Computed values

| compound | space group | system | method | remark | result |
|---|---|---|---|---|---|
| RbKAg2Te2 | P-3m1, No. 164 | - | WC | - | harmonic mean of the directional hole effective masses 0.123 m_0 |
| Ca10N4SeS3 | P1 | - | vdW-DF3-opt2 | doubtful | harmonic mean of the directional hole effective masses 1.626 m_0 |
| RbLiH2Br4 | I222, No. 23 | - | AM05 | - | harmonic mean of the directional hole effective masses 1.402 m_0 |
| MgCu2In2S5 | Cm, No. 8 | - | HLE16 | - | harmonic mean of the directional hole effective masses 0.947 m_0 |
| HfZrTiS3Se3 | Cm | - | r2SCAN+D3(BJ) | - | harmonic mean of the directional hole effective masses 0.270 m_0; E_mix (ref. HfZr2S3Se3 and HfTi2S3Se3, both Cm) 7.963 meV/atom |
| KPtO6I | P312, No. 149 | - | r²SCAN | doubtful | harmonic mean of the directional hole effective masses 8.480 m_0 |
| BeCdSe2 | I-42d, No. 122 | - | DFT-LDA | - | harmonic mean of the directional hole effective masses 0.322 m_0 |
| CsIBr | Cm, No. 8 | - | WC | doubtful | harmonic mean of the directional hole effective masses 1.360 m_0 |
| Na4InRh3Se8 | R-3m, No. 166 | - | TPSS | - | harmonic mean of the directional hole effective masses 0.705 m_0 |
| Sr2CaGa2P4 | P1, No. 1 | - | GGA-PBEsol | - | harmonic mean of the directional hole effective masses 0.299 m_0; E_mix (ref. Sr3Ga2P4 and Ca3Ga2P4, both C2/c) 0.772 meV/atom |
| zircon-type ScAsO4 | I41/amd | - | LDA+U | - | harmonic mean of the directional hole effective masses 2.532 m_0 |
| K3ScH2F4 | C2/m, No. 12 | - | HSE | doubtful | harmonic mean of the directional hole effective masses 1.972 m_0 |
| Mg3CdAsSe2I | P1, No. 1 | - | r²SCAN | doubtful | harmonic mean of the directional hole effective masses 0.647 m_0 |
| La2YIn3Se5S | P1, No. 1 | - | r²SCAN | - | harmonic mean of the directional hole effective masses 0.310 m_0; E_mix (ref. La2YIn3S6 and La2YIn3Se6, both C2/m) -1.153 meV/atom |
| K2AuAgO4 | Amm2, No. 38 | - | r2SCAN+D3(BJ)-ATM | doubtful | harmonic mean of the directional hole effective masses 2.449 m_0 |
| SrScAgSe3 | Cmcm, No. 63 | - | r2SCAN+rVV10 | - | harmonic mean of the directional hole effective masses 0.428 m_0 |
| Y4N2SSe2 | C2/m, No. 12 | - | r²SCAN | - | harmonic mean of the directional hole effective masses 0.843 m_0; median of the energy distribution of optical transitions 5.911 eV |
| W2S3Te | P2/m, No. 10 | - | DFT-LDA | - | harmonic mean of the directional hole effective masses 0.936 m_0 |
| MgCdZnSe3 | Imm2, No. 44 | - | PBEsol+D3 | - | harmonic mean of the directional hole effective masses 0.283 m_0 |
| Ag2TeI4 | I4/m, No. 87 | - | r2SCAN+rVV10 | doubtful | harmonic mean of the directional hole effective masses 2.468 m_0 |
| BeTl2SiTe4 | I-42m | - | r²SCAN | - | harmonic mean of the directional hole effective masses 0.537 m_0 |
| Mg2VI6 | C2/m | sheet, 1 layer | EV93 | doubtful | harmonic mean of the directional hole effective masses 3.962 m_0 |
| Sr4Po3S | Pm-3m, No. 221 | - | HSE | - | harmonic mean of the directional hole effective masses 0.301 m_0; G_Hill 21.40 GPa; modulus of elasticity (Hill average) 52.97 GPa; maximum zone-centre vibrational frequency of the computational cell 134.3 1/cm; ν (Hill average) 0.238; v_L (polycrystal) 3.324 km s⁻¹ |
| Sr2MgBi2 | Cmc21, No. 36 | - | TM | - | harmonic mean of the directional hole effective masses 0.398 m_0 |
| CsH2I | Pmmn, No. 59 | - | GGA-PBEsol | doubtful | harmonic mean of the directional hole effective masses 1.466 m_0 |
| Sr4HgPb2 | R-3m | - | r²SCAN | - | harmonic mean of the directional hole effective masses 0.184 m_0 |
| Y3In3Se2S4 | P1, No. 1 | - | GGA-PBEsol | - | harmonic mean of the directional hole effective masses 0.296 m_0; maximum zone-centre vibrational frequency of the computational cell 253.5 1/cm; E_mix (ref. YInSe2 and YInS2, both R3m) 1.934 meV/atom |
| InGeTe3 | R-3, No. 148 | - | HSE06+D3 | doubtful | harmonic mean of the directional hole effective masses 0.577 m_0 |
| ZrSn2S5Se | Cm, No. 8 | 2D slab, 2-layer | rVV10 | - | harmonic mean of the directional hole effective masses 0.293 m_0 |
| MgCd3HgTe5 | Cm, No. 8 | - | r²SCAN | - | harmonic mean of the directional hole effective masses 0.223 m_0 |
| CsBeBr3 | Cmc21, No. 36 | - | TM | - | harmonic mean of the directional hole effective masses 1.738 m_0 |
| BaBi2F12 | P-1 | - | rVV10 | doubtful | harmonic mean of the directional hole effective masses 9.089 m_0 |